According to r²SCAN on HSE06 geometries, Pt on Al's site in α-Al2O3 in R-3c (charge 0, spin 1/2, about C1 symmetry, nucleus: O with 3 Al at 1.87 to 2.04 Å and 1 Pt at 2.03 Å, 2.03 Å from the atom with the most spin) has a C_Q(¹⁷O) of -4.29 MHz and a Voronoi spin population of the atom of 0.016 electrons.

According to r²SCAN on HSE06 geometries, Ta on Zr's site next to interstitial H in monoclinic ZrO2 in P21/c (charge +1, spin 1/2, about C1 symmetry, nucleus: O with 1 Ta at 2.09 Å and 3 Zr at 2.17 to 2.28 Å, 2.09 Å from the atom with the most spin) (remark: this charge is never the stable one) has a C_Q(¹⁷O) of -1.34 MHz and a Voronoi spin population of the atom of 0.061 electrons.